With LDA, we obtain for a (010) slab of TiZrSi₂ (space group Pmn2₁) (20.1-Å-thick slab) (remark: doubtful: it includes the strain energy of another functional's geometry) a γ_surf of 2.79 J/m².